Q: What does r²SCAN ΔSCF on r²SCAN+rVV10 geometries give for a Zn atom (in C2H5Zn; bonded to C, and to 5 Cu of the surface) of the adsorbed product of the step ZnEt2 → ZnEt* + Et* on bare Cu(110) (coverage 0.93 per nm²) (remark: not checked against measurements; the product may have lower forms)?
A: The work-function-corrected Zn 2p3/2 core-level shift relative to Zn bonded to 2 C in gaseous ZnEt2 (adsorbate-free surface Φ added) is -2.90 eV, the initial-state part of the Zn 2p3/2 shift (relative to Zn bonded to 2 C in gaseous ZnEt2, after adding the adsorbate-free surface's work function) is 0.49 eV and the final-state (screening) part of the Zn 2p3/2 shift (relative to Zn bonded to 2 C in gaseous ZnEt2, after adding the adsorbate-free surface's work function) is -3.39 eV.

Q: What does HSE06 ΔSCF on r²SCAN+rVV10 geometries give for a surface Zn atom (bonded to 3 O, and to O of the adsorbate; 1.3 Å below the adsorbate-free surface's top heavy atom; one of 2 alike) beside the adsorbed product of the step OH* + H2O2 → OOH* + H2O on (0001)-oriented wurtzite-phase ZnO, surface-hydroxylated to 5.6 bridging OH groups/nm² (surface coverage 0.92 nm⁻²) (remark: the slab has an unscreened polarization field; the slab's own field lowers the top's lines by roughly 0.2 eV against the substrate's; the product may have lower forms)?
A: The ΔBE(Zn 2p3/2) vs. the substrate peak is 0.16 eV.

Task: estimate the PBEsol ΔSCF on r²SCAN+rVV10 geometries result for a Zn atom (in C2H5Zn; bonded to C, and to 2 N of the surface) of reacted ZnEt2 (split into C2H5Zn (on N) and C2H5 (on Si)) on pristine (10$\bar{1}$0) facet of β-phase Si$_3$N$_4$ (surface coverage 0.76 nm⁻²) (remark: not checked against measurements; other products may be lower).
Answer: chemical shift of the Zn 2p3/2 binding energy relative to Zn bonded to 2 C in gaseous ZnEt2 -1.25 eV

Task: estimate the PBEsol ΔSCF on r²SCAN+rVV10 geometries result for a Zn atom (bonded to 2 C, and to 4 W of the surface) of intact adsorbed ZnEt2 on clean W(110) (surface coverage 0.88 nm⁻²) (remark: not checked against measurements; at best metastable, as a reacted form is lower).
Answer: work-function-corrected Zn 2p3/2 core-level shift relative to Zn bonded to 2 C in gaseous ZnEt2 (adsorbate-free surface Φ added) -2.28 eV

Task: estimate the RPBE ΔSCF on r²SCAN+rVV10 geometries result for a Zn atom (in C2H5Zn; bonded to C, and to 3 Ag of the surface) of the adsorbed product of the step ZnEt2 → ZnEt* + Et* on clean Ag(111) (surface coverage 0.87 nm⁻²) (remark: not checked against measurements; the product may have lower forms).
Answer: work-function-corrected Zn 2p3/2 core-level shift relative to Zn bonded to 2 C in gaseous ZnEt2 (adsorbate-free surface Φ added) -2.56 eV